crystal; space group; case; method; remark; isotropic ⁹¹Zr hyperfine coupling a [MHz]
monoclinic ZrO2; P21/c; Ca on Zr's site next to Si on Zr's site, charge -1, spin 1/2, about C1 symmetry, nucleus: Zr with 7 O at 2.03 to 2.24 Å, 2.22 Å from the atom with the most spin; HSE06; "this charge is never the stable one; the isotropic part is numerically unsure by about 3 MHz; the isotropic part lacks core polarization"; 7.35
ordered Hf0.5Zr0.5O2; Pc, No. 7; Mn_Hf, polar orthorhombic phase, Hf and Zr in alternate (001) planes, charge +1, spin 2, about C1 symmetry, nucleus: Zr with 7 O at 2.02 to 2.33 Å, 3.28 Å from the atom with the most spin; DD-PBE0 on HSE06 geometries; "hardly checked against measurements for such a metal; a state with opposed spins is lower; the ground state is unsure; the isotropic part is numerically unsure by about 3 MHz; the isotropic part lacks core polarization"; -3.50